Simulation summary

* 6-atom Mn cluster on bare C54-TiSi2(001), lowest heaped or upright form: r2SCAN+rVV10 (remark: the program warned about an electronic state; the thin slab distorts; the surface is metastable, as it has a lower form) shortest Mn-Mn distance within the cluster 2.58 Å, shortest distance to a surface Si atom 2.42 Å, net Bader charge on the cluster 0.63 e, net Hirshfeld spin moment on the cluster 7.1 μB, adhesion energy against the free cluster frozen in this shape (positive if bound) 11.26 eV
* a 3-atom Mn cluster on monolayer MoSe2, lowest heaped or upright form: r2SCAN+rVV10 shortest Mn-Mn distance within the cluster 2.61 Å, shortest distance to a surface Se atom 2.41 Å, net Bader charge on the cluster 1.25 e, net Hirshfeld spin moment on the cluster 3.7 μB, adhesion energy against the free cluster frozen in this shape (positive if bound) 2.43 eV
* Mn_6 cluster on the clean RuAl(110) surface, lowest flat-lying form: PBEsol shortest Mn-Mn distance within the cluster 2.40 Å, shortest distance to a surface Ru atom 2.41 Å, net Bader charge on the cluster 1.04 e, net Hirshfeld spin moment on the cluster 7.7 μB, adhesion energy against the free cluster frozen in this shape (positive if bound) 17.27 eV
* Mn_4/WC(0001)-W (clean surface, W-terminated), lowest flat-lying form: r2SCAN+rVV10 shortest Mn-Mn distance within the cluster 2.72 Å, shortest distance to a surface W atom 2.68 Å, net Bader charge on the cluster 0.63 e, net Hirshfeld spin moment on the cluster 16.8 μB, adhesion energy against the free cluster frozen in this shape (positive if bound) 10.07 eV